Calculated properties

Crystal & Symmetry & Case & Theory & Result & observed \\
\hline
Gd4Ni3Bi8 & P-4m2 & - & r2SCAN & net moment 0.00 μB/atom & - \\
Zn4Te3Se & P-43m & - & r2SCAN with spin-orbit coupling & valley splitting of the valence edge in r2SCAN 0.000 meV & - \\
Zr2Nb3Re & R-3m & (11-20) surface & r2SCAN & surface energy 2.41 J/m2 & - \\
Ca-Sn compound CaSn & Cmcm & (010) facet & r2SCAN & adsorption energy of whole NH3 in r2SCAN -0.78 eV & - \\
CsAsTeO6 & P312 & neutral O vacancy & HSE06 & change of the net moment by a vacancy 0.00 μB & - \\
monoclinic Lu$_{2}$O$_{3}$ & - & - & HSE06 & theoretical band gap 5.72 eV & Lu2O3 (Ia-3): band gap 5.5 eV \\
TiGe$_{2}$O$_{6}$ & C2/c & - & r2SCAN+rVV10, from the elastic constants & longitudinal sound speed of a polycrystal 6.36 km/s; shear sound speed of a polycrystal 3.60 km/s; Debye temperature from the elastic constants 509 K & - \\
D022 VNi$_{3}$(111) surface & I4/mmm & without spin polarization & r2SCAN & surface energy 2.84 J/m2 & - \\
gold gallium antimonide (Au$_{4}$Ga$_{3}$Sb$_{3}$) & P3m1 & (10$\bar{1}$0) facet & r2SCAN & surface energy 0.53 J/m2 & - \\
yttrium gallium selenide (Y$_{2}$GaSe) & Cmcm & - & r2SCAN & net moment 0.00 μB/atom & - \\
GaSiO$_{3}$ & I4$_{1}$/a & - & the study of doping limits (r2SCAN, against HSE06's band edges) & p-type doping limit above the valence-band top 2.59 eV; n-type doping limit below the conduction-band bottom 1.69 eV & - \\
Ge$_{7}$MoTe$_{16}$ & I$\bar{4}$ & - & r2SCAN+rVV10 & shear modulus 12 GPa; Young's modulus 30 GPa & - \\
Tc-Ni-Ga-Al compound Tc$_{3}$Ni$_{9}$Ga$_{3}$Al & P4/mmm & - & r2SCAN & energy of formation -0.14 eV/atom & - \\
SnGeTe$_{3}$ & P$\bar{3}$1m & - & r2SCAN+rVV10 & density 5.97 g/cm³; energy above competing phases -17 meV/atom; cohesive energy 3.14 eV/atom; states at Fermi level 0.44 per eV per atom & - \\
barium neodymium zinc oxide (BaNd$_{2}$ZnO$_{5}$) & I4/mcm & - & r2SCAN & density 7.16 g/cm³; energy above competing phases -24 meV/atom & - \\
AgAl$_{3}$As$_{2}$Te$_{2}$ & P$\bar{4}$m2 & - & r2SCAN & volume 26.6 Å³/atom & - \\